Computed values

| Compound | Symmetry | Case | Theory | Remark | E_vac − E_VBM [eV] |
|---|---|---|---|---|---|
| CsMgBi | P4/nmm | (100) surface, 5.0 Å film | HSE12s | - | 2.78 |
| Sn2PtS5Se | - | neutral vacant tin site (Va_{Sn}) (next to 5 S and 1 Se) in a sheet, 27-atom supercell | optB88-vdW | - | 6.44 |
| Bi2OSF2 | #26 | (110)-oriented surface, film 6.9 angstroms in thickness | LDA | - | 6.76 |
| Y2BiSbO8 | Cmmm | (010) surface, 3.6 Å film | r2SCAN+rVV10 | - | 6.24 |
| PbCdBr2I2 | C2/m | sheet, 2 layers | HSE06+D3(BJ) | - | 7.00 |
| ordered Sn0.25Ge0.75Se0.75Te0.25 | #8 | (010)-oriented surface, film 4.1 angstroms in thickness | HSE06 | - | 5.20 |
| Fr3OI | P63/mmc | (10-10) surface, 14.1 Å film | PBEsol | - | 3.44 |
| ZnO2 | Pa-3 | (110) surface, 3.4 Å film | PBEsol | - | 6.09 |
| Cs2AgCuO4 | #38 | (010)-oriented surface, film 10.4 angstroms in thickness | HSE06 | - | 4.67 |
| In2S3 | - | 2D slab | PBEsol | - | 6.76 |
| SnPo | #216 | (110)-oriented surface, film 7.6 angstroms in thickness | LDA | - | 4.42 |
| Ba2Hf3O8 | #12 | (110)-oriented surface, film 5.7 angstroms in thickness | AM05 | - | 4.55 |
| Ca4N2BrI | R-3m | (11-20) surface, 5.6 Å film | r2SCAN+rVV10+SOC | - | 3.19 |
| CdHgTe2 | - | sheet | PBEsol | - | 5.45 |
| Ga2NP | Cm | (010) surface, 3.5 Å film | PBEsol | - | 5.71 |
| LaSbP2 | Cm | (010) surface, 11.9 Å film | HSE06 | - | 4.63 |
| YAgS2 | #113 | (001)-oriented surface, film 16.3 angstroms in thickness | r2SCAN+SOC | - | 5.37 |
| MgCd3Zn2S6 | - | (10-10) film, about 12 Å thick ({11-20} on the underlying hexagonal axes), with O for the outermost S | r²SCAN | - | 6.16 |
| CaZnSi | #194 | (11-20)-oriented surface, film 8.4 angstroms in thickness | r2SCAN+rVV10 | - | 3.78 |
| V2AgO6 | #2 | (100)-oriented surface, film 13.8 angstroms in thickness | HSE06 | doubtful | 7.76 |
| ordered Ba2Si0.5Ge0.5 | #166 | (11-20)-oriented surface, film 11.1 angstroms in thickness | HSE06 | - | 2.50 |
| Ga2Al3N5 | I4/mmm | (110) surface, 8.2 Å film | BLYP | - | 4.29 |
| ordered Mg0.5Hg0.5S | - | slab model of the (010) surface, ~9 Å thick, indexed on the ordered crystal's axes, outermost Hg replaced by Zn | vdW-DF3-opt1 | - | 6.21 |
| Pd2Se3 | - | neutral selenium antisite on the palladium site (Se_{Pd}) in a sheet, 20-atom supercell | HLE16 | - | 6.25 |
| chalcopyrite CuGaSe2 | - | (110)-oriented surface, film 4.0 angstroms in thickness | r²SCAN | - | 5.78 |
| NaP | - | slab model of the (001) surface, thickness ~10 Å, Li replacing the outermost Na atoms | HSEsol | - | 4.01 |
| RuSe2 | #12 | 2D slab, number of layers: 3 | r2SCAN+D3(BJ) | - | 5.08 |
| AlB2N3 | - | substitutional oxygen on the nitrogen site (O_{N}) in a sheet, dopant: O, 8.33% | HSE06 | - | 2.20 |
| ordered Sn0.5Ge0.25Si0.25 | #40 | (010)-oriented surface, 12.1 Å thick hydrogen-passivated film | PBEsol | - | 4.24 |
| ordered PbS0.5Te0.5 | #160 | (11-20)-oriented surface, film 10.6 angstroms in thickness | MS0 | - | 4.71 |
| SrMg2CrN4 | #31 | (110)-oriented surface, film 8.8 angstroms in thickness | HSE06 | - | 3.27 |
| MgZn2P2 | - | (11-20) film, about 8 Å thick (on the ordered crystal's own axes) | r²SCAN | - | 4.80 |